| Compound | Space group | System | Theory | Remark | Result |
|---|---|---|---|---|---|
| CaAuIn2 | Cmcm | r2SCAN structure, axes a < c < b | r²SCAN + Boltzmann transport with a constant relaxation time | this method missed its lab check on Hall coefficients for a constant mean free path | ordinary Hall coefficient R0 at 295 K in a weak field parallel to a (negative for electron-like carriers) 0.027 ×10⁻¹⁰ m³/C; weak-field ordinary Hall coefficient at 295 K with the magnetic field along the b axis 4.85 ×10⁻¹⁰ m³/C; low-field ordinary Hall coeff. (295 K, B ∥ c, n-type negative) 4.54 ×10⁻¹⁰ m³/C; ordinary ⟨RH⟩ (295 K, B → 0, orientation average) 3.14 ×10⁻¹⁰ m³/C |
| In2O3 (amorphous) | - | In atom (bonded to 4 O and 1 H; to 5 O without the defect; 1.92 Å from the defect) at an O vacancy holding two H (charge 0; as two H on metals; the missing O was bonded to 4 In; nearest metals In at 2.1 Å, In at 2.4 Å, In at 2.7 Å, In at 2.8 Å and In at 3.5 Å) | HSE06 on r²SCAN geometries | such values missed their lab check, which had only other elements; a learned potential made the glass; includes a lasting rearrangement of the glass | indium-115 quadrupolar coupling C_Q 278 MHz |
| CaSi | Cmcm | interstitial Cl | DFT-r2SCAN | not checked against measurements | defect formation energy relative to the lowest-energy Cl site at the Ca-rich limit where a native defect becomes spontaneous 2.53 eV; defect formation energy relative to the lowest-energy Cl site at the Si-rich limit where a native defect becomes spontaneous 0.72 eV; ΔEf relative to the most stable Cl site (midpoint chemical potentials) 1.24 eV |
| Si(100)-(2×1):H (one H on each dimer atom) with 0.8 H per nm² replaced by I | - | removal of one surface atom as SiI(g), surface unit cell of 1.18 nm² | HSE06//r²SCAN+rVV10 | not checked against measurements; an upper bound | ΔE_rem (minimum over sites found, any ligands supplied by the surface) 6.19 eV |
| reaction 3 Mo(CO)6(g) + SiH4(g) → Mo3Si(s) + 18 CO(g) + 2 H2(g) | - | - | rev-vdW-DF2 | this method missed its lab check, putting depositions too far uphill | reaction energy from total electronic energies 13.79 eV; reaction Gibbs energy at 200 °C with all gaseous species at partial pressures of 1 bar 2.02 eV; reaction Gibbs energy at 300 °C with all gaseous species at partial pressures of 1 bar -0.21 eV; reaction Gibbs energy at 400 °C with all gaseous species at partial pressures of 1 bar -2.42 eV |
| NaGe6As6 | C2/m | relaxed using the r2SCAN functional, b the shortest axis and a the longest | HSE06 + Boltzmann transport with a constant mean free path | not checked against measurements | orbital contribution to the transverse MR ratio (3-axis avg., B·λ = 100 T·nm) 2.1 %; orbital contribution to the transverse MR ratio (3-axis avg., B·λ = 1000 T·nm) 60 %; longitudinal orbital magnetoresistance Δρ/ρ at Bℓ = 100 T nm, averaged over three axes 1.0 %; longitudinal orbital magnetoresistance Δρ/ρ at Bℓ = 1000 T nm, averaged over three axes 22 % |
| uncovered Ru(0001) substrate | - | one impact of a neutral 15 eV Ar atom, θi = 0° from the normal, aim point 0.1 Å off the topmost Ru, impact parameter b = 0.10 Å (top Ru) and 1.48 Å (Ru, 2.0 Å deep), T_slab = 0 K | r²SCAN molecular dynamics | not checked against measurements; one trajectory, not a mean | outgoing kinetic energy of the scattered argon projectile 4.69 eV; energy ratio E1/E0 of the scattered Ar projectile 31.2 %; angle between the outgoing direction of the reflected Ar and the surface normal 8 °; scattering angle θ of reflected argon (from the direction of incidence) 172 ° |
| Mn substituting for Si at the (112)[1-10] symmetric tilt grain boundary in C11b MoSi2 | - | 1.22 solute atoms per nm² | PBEsol + Landauer transport | the same calculation in r2SCAN missed its lab check on pure metals' clean boundaries; the functionals differ widely on the added resistance; what a magnetic solute adds depends strongly on the functional; the functionals differ on the solute's moment; may not be converged; sensitive to the cell, as the crystal has few channels | added area-specific resistance vs. the undoped boundary 9.3 fΩ m²; RA 23.0 fΩ m²; average probability of electron reflection 76.9 %; Landauer G/A 0.03339 ×10¹⁵ S/m² |
| SiH3N(CH3)2(a) → N(CH3)2(a) + SiH3(a) at the Si-terminated Mo5Si3(110) surface | - | - | harmonic transition-state theory on RPBE//rev-vdW-DF2 | further bonds break past the saddle | log10 of the rate constant of the forward reaction in s⁻¹ at 200 °C 4.7; log10 of the rate constant of the forward reaction in s⁻¹ at 300 °C 5.9; log10 of the rate constant of the forward reaction in s⁻¹ at 400 °C 6.7; base-10 logarithm of the per-site reverse rate constant in s⁻¹ at 300 °C and unit coverages 1.8; log10 of the fraction of gas-phase collisions with the surface that lead to reaction at 300 °C -7.2 |
| Co5/Co(0001) | - | lowest-energy structure found, unreacted with the surface | r²SCAN+rVV10 | this method missed its lab check | average adatom–adatom binding energy per atom of the cluster, isolated-adatom reference (positive = attractive) 0.31 eV; reaction energy for cluster(N) → cluster(N−1) + isolated adatom, all adsorbed 0.55 eV; Eb/n relative to isolated gas-phase atoms (positive = bound) 4.27 eV; fragmentation energy into adsorbed clusters of 3 and 2 atoms 0.81 eV |
| Me3SiCl on pristine TiN(100) | - | not dissociated, surface concentration 0.86E14 cm-2 | vdW-DF2 | the same calculation in r2SCAN+rVV10 missed its lab check; at best metastable, as a reacted form is lower in r2SCAN+rVV10 | electronic adsorption energy ΔE_ads, exothermic negative -0.51 eV |
| gas-phase protolysis Ru(C2H5)Cp(CO)2 + CH3OH → Ru(CH3O)Cp(CO)2 + C2H6 | - | - | r²SCAN-D4//ωB97X-D3(BJ) | the same calculation in ωB97M-V missed its lab check on activation energies | singlet TS enthalpy relative to isolated reactants (T = 298 K) 175.0 kJ mol⁻¹ |
| gas-phase reaction AlCl2(NC4H8) → AlCl2 + NC4H8 | - | NC4H8: pyrrolidino | a collision-limit estimate on CCSD(T)//PBE0-D3(BJ) | not checked against measurements | log₁₀ of the upper-bound high-pressure-limit rate coefficient in s⁻¹ at 200 °C -23.5; log₁₀ of the upper-bound high-pressure-limit rate coefficient in s⁻¹ at 300 °C -15.9; log₁₀ of the upper-bound high-pressure-limit rate coefficient in s⁻¹ at 400 °C -10.6 |
| monoclinic (P21/c) Hf0.5Zr0.5O2 with Ga on 3.12% of the cation sites, Sc on 3.12% of the cation sites and compensating vacancies on 1.56% of the O sites | - | stress-free, one quasi-random Hf15Zr15GaScO63 cell | r²SCAN+rVV10 | - | effective number of nearest neighbors of Ga 5.2; average bond distance of Ga to its bonded neighbors 1.991 angstrom; effective number of nearest neighbors of Hf 6.7; average bond distance of Hf to its bonded neighbors 2.124 angstrom; effective number of nearest neighbors of Zr 6.6; average bond distance of Zr to its bonded neighbors 2.136 angstrom |
| Al | Fm-3m | free-standing 0.23 nm thick (111) film, thickness 1 ML, temperature 300 K, current direction [1-21] | RPBE on rescaled r²SCAN geometries | not checked against measurements | width-normalised ballistic conductance for a chemical potential shift of -0.2 eV 6.17 G₀/nm; width-normalised ballistic conductance for a chemical potential shift of -0.1 eV 6.41 G₀/nm; width-normalised ballistic conductance for a chemical potential shift of +0.1 eV 6.45 G₀/nm; width-normalised ballistic conductance for a chemical potential shift of +0.2 eV 6.29 G₀/nm |
| amorphous SiO2 on amorphous InGaZnO4 (model 2) | - | O atom (bonded to 2 Si at 1.60 to 1.62 Å with an angle of 159°; 2.1 Å from the defect's centre; 2.5 Å into the amorphous SiO2 from the interface) at an O vacancy (charge 0; 0.4 Å into the amorphous SiO2 from the interface) in a stack | HSE06 ΔSCF | atoms' shifts narrowly missed their lab check; one small model of the interface; includes a wider rearrangement of the stack | O 1s binding energy shift with respect to the same atom without the defect -0.76 eV |
| reaction Al(iPr-amd)Cl2* → Al(iPr-amd)Cl* + Cl* on Al-terminated θ-CuAl2(001) | - | iPr-amd: N,N'-diisopropylacetamidinate | harmonic transition-state theory on RPBE//rev-vdW-DF2 | the reactant is unbound in this method, so this means little | log10 of the rate constant of the forward reaction in s⁻¹ at 200 °C 11.1; log10 of the rate constant of the forward reaction in s⁻¹ at 300 °C 11.5; log10 of the rate constant of the forward reaction in s⁻¹ at 400 °C 11.8 |
| InGaZnO4 (amorphous, low density, 5.24 g/cm³) | - | Zn atom (bonded to 4 O; 3.07 Å from the defect) at interstitial H (charge -1; as H on metal; nearest metals Zn at 1.6 Å, Zn at 1.7 Å, Ga at 2.7 Å, Zn at 3.1 Å and In at 3.1 Å) | DFT-r2SCAN | not checked against measurements; a learned potential made the glass; usually not the lowest form at this charge; without the cell's charged background, about 0.2 eV higher per unit of positive charge; with the core hole its sign may differ | initial-state chemical shift of the Zn 1s binding energy from its mean in the defect-free film -0.05 eV; defect-induced initial-state shift in the Zn 1s binding energy of the same atom 0.08 eV |
| bare α-Al2O3(0001) | - | surface Al atom (bonded to 5 O; 1.6 Å below the adsorbate-free surface's top heavy atom) beside reacted MoF6 (split into F4Mo (on Al and O) and 2 × F (on Al)), coverage 0.73 per nm² | PBEsol ΔSCF on r²SCAN+rVV10 geometries | its lab check passed, but had no case like this; other products may be lower | ΔEB(Al 2p3/2) relative to the substrate line 0.75 eV |
| 4-layer stack of H-MoTe2 in AbA CaC BcB CbC stacking | - | stacking listed bottom to top, anions in uppercase | rev-vdW-DF2 | not checked against measurements | ΔV (electrostatic potential averaged over atomic sites, layer 2 − layer 1, counted from the bottom) 65.8 mV; ΔV (electrostatic potential averaged over atomic sites, layer 3 − layer 2, counted from the bottom) 57.1 mV; ΔV (electrostatic potential averaged over atomic sites, layer 4 − layer 3, counted from the bottom) -7.7 mV |
| gas-phase dissociative electron attachment e⁻ + SiMeCl2 → SiCl2 + CH3⁻ | - | - | ωB97M-V//ωB97X-D3(BJ) | not checked against measurements | thermodynamic threshold (T = 0 K) 1.85 eV |
| hydrogen at the coincidence-lattice interface of iridium (111) with the nitrogen-terminated (111) face of TiN | - | 1.02 nm² of interface per solute atom, surface cell ratio 16:13, relative rotation 13.9°, residual TiN strain 0.8% / 0.8% | DFT-r2SCAN | this method missed its lab check; an idealized interface, with no sites tried inside the TiN | Rice-Wang embrittlement energy per solute atom, signed negative for embrittlers and positive for cohesion enhancers, solute ending up on the TiN fracture surface -1.13 eV; shift in the work of separation per unit interface area due to segregation, for cleavage leaving the solute on TiN -0.18 J/m2 |
| the reaction Al(CH3O)(CH3)2* → Al(CH3O)(CH3)* + CH3* on Al-terminated Al3Ta(110) | - | - | rev-vdW-DF2 | this method puts whole depositions too far uphill | surface reaction energy ΔE, each adsorbate in its own cell 0.23 eV |
| wurtzite-type GaN with strontium substituted on 25% and germanium on 25% of the cation sites | - | zero pressure, one Ga24Sr12Ge12N48 SQS, single-domain state | DFT-HSE06 | not checked against measurements | piezoelectric tensor element e33 0.82 C/m²; piezoelectric tensor element e31 -0.07 C/m²; piezoelectric tensor element e15 -0.10 C/m²; e31,eff of a substrate-clamped thin film -0.35 C/m² |